Simulation summary

Calculations on an O atom (bonded to 1 In, 1 Ga and 2 Zn; 2.68 Å from the defect) at interstitial H (charge -1; as H on metal; nearest metals Zn at 1.7 Å, In at 1.8 Å, Ga at 2.9 Å, Zn at 3.0 Å and In at 3.2 Å) in a-InGaZnO4 with HSE06 on r2SCAN geometries (remark: such values missed their lab check; a learned potential made the glass; usually not the lowest form at this charge; includes a lasting rearrangement of the glass) yield a C_Q (e²qQ/h) of ¹⁷O of 1.59 MHz.